Calculated properties

HSE06 (relaxed in HSE06) gives H interstitial in 1:2:1 (In:Ga:Zn) amorphous In-Ga-Zn oxide (remark: a learned potential made the glass; not checked against measurements; leaves out levels buried in the valence band; some of its traps are shallow in r2SCAN, and may ionise in a larger cell) a standard deviation over sites of the filled Kohn-Sham defect level (charge -1, as a hydroxyl beside two trapped electrons) of 0.46 eV.
DFT-HSE06 gives a V_O filled by one H in amorphous In-Ga-O, In:Ga = 1:2 (remark: a learned potential made the glass; not checked against measurements; leaves out levels buried in the valence band; some of its traps are shallow in r2SCAN, and may ionise in a larger cell) a standard deviation across sites of the occupied Kohn–Sham defect state energy, in the -1 charge state of 0.28 eV.
DD-PBE0 gives substitutional H on an O site (H_O) in amorphous InGaZnO4 quenched at 270 K/ps (remark: a learned potential made the glass; not checked against measurements; leaves out levels buried in the valence band; some of its traps are shallow in r2SCAN, and may ionise in a larger cell) a standard deviation across sites of the occupied Kohn–Sham defect state energy, in the -1 charge state of 0.51 eV.